First-principles data

Calculations on RbSbS3 (No. 4) with r²SCAN+rVV10 yield an energy of formation of -0.66 eV per atom.
With r²SCAN, we obtain for a (100)-oriented LaCo9Si4 surface (No. 140) a work function of 3.61 eV.
With r²SCAN, we obtain for Sr2PbO4 (No. 55) a bulk modulus of 104 GPa.
Calculations on Sb4SiS8 (No. 216) with r²SCAN+rVV10 yield a bulk modulus of 43 GPa.
Calculations on Fe3Zn4 (No. 176) with r²SCAN yield a calculated band gap of 0.00 eV.
With r²SCAN, we obtain for HfNi4As2 (No. 136) a shear modulus of 65 GPa and a Young's modulus of 175 GPa.
With r²SCAN, we obtain for a (011)-oriented Zr3NiO surface (No. 63) (non-spin-polarized) a surface energy of 1.97 J/m².
With r²SCAN, we obtain for Mg6Fe23 (No. 225) a volume of 13.7 Å³ per atom.
With a photovoltaic cell's simulation (drift-diffusion, with HSE06's gap and AMSET on r²SCAN's bands), we obtain for chalcopyrite ZnSiAs2 (I-42d) a cell efficiency under the lamp of 14.03 %, a fill factor under the lamp of 76 %, a short-circuit current per watt under the lamp of 256 mA/W and an open-circuit voltage under the lamp of 0.72 V.
Calculations on TmCoSi2 (Cmcm) with r²SCAN yield a density of 7.56 g/cm³, an energy above competing phases of 6 meV/atom and a states at Fermi level of 0.42 per eV per atom.
Calculations on BaBe2(PO4)2 (No. 164) with r²SCAN yield a bulk modulus of 96 GPa.
Calculations on RhSbAs (No. 14) with r²SCAN yield a net moment of 0.00 μB per atom.
Calculations on SrSiF6 (No. 225) with r²SCAN yield an energy of formation of -3.77 eV per atom.
Calculations on a (10-12)-oriented hexagonal MnSb surface with r²SCAN yield a surface energy of 0.70 J/m².
With r²SCAN+rVV10, we obtain for KNa2YBr6 (No. 146) a volume of 32.1 Å³ per atom.
With r²SCAN, we obtain for Y3Zn2Ga9 (No. 71) a net moment of 0.00 μB per atom.